Calculated properties

Compound; Functional; Remark; Shortest adatom–Cl bond length at the global-minimum site [angstrom]; Elevation above the unadsorbed surface's outermost atom at the energetically lowest site [angstrom]; Bader charge in the most favourable adsorption site [e]; Magnitude of the adatom's Hirshfeld magnetic moment (spin only) at the lowest-energy site [μB]
a single Ru adatom on Ru(0001) with a quarter monolayer of Cl; r2SCAN+rVV10; "the adatom is metastable, as it's lower once it enters or rearranges the surface; the slab's magnetism may be an artefact; the added element's arrangement is assumed"; 2.30; -0.12; 0.40; 0.00